| Formula | System | Theory | Remark | Dissolution energy of aluminium from α-alumina and H<sub>2</sub>O, with monoclinic HfO<sub>2</sub> as by-product [eV per Al] |
|---|---|---|---|---|
| free-standing (001) slab of polar orthorhombic (Pca21) HfO<sub>2</sub> with 6 cation layers | polar axis c, 1×2 cell, with 2 × (OH⁻ added on the positive face and H⁺ added on the negative face), doped with 1 Al for Hf and 1 interstitial H per 52 Å² cell, dopants in the outermost cation layer at the polarization's negative face | LDA on r²SCAN+rVV10 geometries | not checked against measurements | -1.065 |